Simulation summary

K3Ba2PaS6 in C2/m
functional: r2SCAN+rVV10
compression modulus: 34 GPa

Sr2Co3O8 in P-1, no. 2
functional: r2SCAN+U
11 component of the elastic stiffness tensor in Voigt notation: 244 GPa
12 component of the elastic stiffness tensor in Voigt notation: 100 GPa
13 component of the elastic stiffness tensor in Voigt notation: 96.5 GPa
22 component of the elastic stiffness tensor in Voigt notation: 222 GPa
23 component of the elastic stiffness tensor in Voigt notation: 80.4 GPa
33 component of the elastic stiffness tensor in Voigt notation: 217 GPa

PdAg2 in C2/m, no. 12
functional: DFT (r2SCAN)
V/N: 16.4 A^3/atom

Rb2Ga2Sb2Se in C2/m, no. 12
functional: r2SCAN+rVV10 shifted to the HSE06 gap
refractive index along the b axis at 589 nm: 3.26
refractive index at 589 nm nearly normal to the ab plane: 3.14
principal refractive index at 589 nm (6° from a): 3.56

Sr2Rh4SnSb3 in P-4m2, no. 115
functional: DFT (r2SCAN)
formation energy: -0.77 eV/atom

Sc6Sn2O in P-3m1, no. 164
functional: DFT (r2SCAN)
saturation magnetization: 0.32 T
spin polarisation P(E_F): -1 %

AgZrSi2O7 in C2
functional: DFT (r2SCAN)
V/N: 12.3 A^3/atom

Sc4Ir2CuZn in R-3m
functional: DFT (r2SCAN)
copper electric field gradient (V_zz): 0.15 ×10²¹ V/m²
EFG asymmetry parameter η at the Cu site: 0.00
magnitude of e²qQ/h at the Cu site: 0.773 MHz
frequency of the uppermost Cu NQR line: 0.387 MHz
zinc electric field gradient (V_zz): -0.23 ×10²¹ V/m²
EFG asymmetry parameter η at the Zn site: 0.00

Ti6C3N2 in C2/m
functional: DFT (r2SCAN)
compression modulus: 228 GPa

Sc3CuC4 in Immm
functional: DFT (r2SCAN)
calculated E_g: 0.00 eV

Sr2Pd3CuSb4 in P-4m2, no. 115
functional: DFT (r2SCAN)
density ρ: 7.46 g/cm³

Ba3ZnRu2O9 in P-3m1, no. 164
functional: DFT (r2SCAN)
formation energy: -2.12 eV/atom

ScAu2Zn2 in I4/mmm, no. 139
functional: DFT (r2SCAN)
density of states at the Fermi level: 0.37 per eV per atom

iota-phase Ce7O12
functional: r2SCAN+U
15 component of the elastic stiffness tensor in Voigt notation: 1.5 GPa

Y6RhBi2 in P-62m, no. 189
functional: r2SCAN+rVV10
density of states at the Fermi energy including spin-orbit interaction: 0.53 per eV per atom

Mo2P4O15 in P21/c, no. 14
functional: r2SCAN+U
mean Bader basin volume V_Bader of Mo: 9.9 Å^3
mean Bader basin volume V_Bader of P: 2.8 Å^3
mean Bader basin volume V_Bader of O: 16.6 Å^3